{"formula": "an extra Ni atom in amorphous HfAl2O5", "case": "charge 0, mean over cells", "xc": "DD-PBE0 on r2SCAN geometries", "remark": "not checked against measurements; a learned potential made the glass; an electronic state is unsure", "activation barrier for moving 10 Å from the ground-state site [eV]": 1.91}